Calculated properties

## AlGa2BP4 in P3m1, no. 156
DFT (LDA) results
theoretical maximum bandgap in the neighbourhood of the Fermi energy: 0.677 eV
theoretical energy separation between the highest filled and lowest empty states: 0.677 eV

## (11-20)-oriented Bi2Na5Cs surface in P3m1, no. 156, 13.6 Å thin film
hybrid DFT (HSE06) results
IP: 3.25 eV

## (110)-oriented Mo8Nb surface in I4/mmm, no. 139, 13.3 Å thin film
DFT (r2SCAN) results
theoretical electronic band gap: 0.00 eV

## AlAg2CaS4 in I-42m, no. 121, neutral V_Ag center, 32-atom simulation cell
DFT (r2SCAN) results
density of states within about 0.4 eV of the Fermi energy: 0.262 states/eV per atom

## PdRhLaSbAs in P4/nmm, no. 129, neutral V_Rh center, 30 atoms per supercell, pure elements as reference
MS-PBEl results
remark: doubtful: it includes the strain energy of another functional's geometry
formation energy: 1.65 eV

## Sc3AsS2 in P-3m1
PET-MAD-S 1.6 (machine-learned potential) results
remark: without LO-TO splitting
highest optical phonon frequency at Γ: 301 1/cm

## ZnLiBO3 in P-1, no. 2, Ge_B center (site 2 of 2), on 1 of 8 sublattice sites
hybrid DFT (HSE06) results
remark: doubtful: it includes the strain energy of another functional's geometry
energy of substitution: 4.40 eV

## Hg2Ba in Imma, no. 74, neutral V_Hg center, 24-atom simulation cell
DFT (r2SCAN) results
mean outward NN displacement Δr around the defect: -0.012 Å
maximum host-atom displacement Δr_max: 0.172 Å

## YNbN2 in P63/mmc, (11-20) surface, 7.9 Å film
MS1 results
E_vac − EF: 3.15 eV

## (110)-oriented CuBaAs surface in I41md, no. 109, 6.2 Å thin film
HISS results
IP: 3.63 eV

## (001)-oriented GaPd6Ca2 surface in C2/m, no. 12, 17.6 Å thin film
r²SCAN+D3(BJ)-ATM results
E_surf: 1.22 J m-2

## GaMnGe in P4/nmm, no. 129, Zn_Ga center, on 1 of 8 sublattice sites
DFT (r2SCAN) results
a: 4.020 Å
c-axis lattice parameter: 5.896 Å
average distance from the dopant site to its 9 nearest neighbors: 2.720 Å
ΔV_atom/V_atom: -0.748 %